Calculated properties

VNi7 (Fm-3m, no. 225) by DFT (LDA) (remark: doubtful) → longitudinal wave velocity of the polycrystalline aggregate 6.575 km/s, v_t (polycrystal) 3.421 km/s, θ_D^el 525.2 K
Hf2ZnAl (P4/mmm, no. 123) by DFT-PBEsol → longitudinal wave velocity of the polycrystalline aggregate 4.245 km/s, v_t (polycrystal) 2.257 km/s, θ_D^el 287.9 K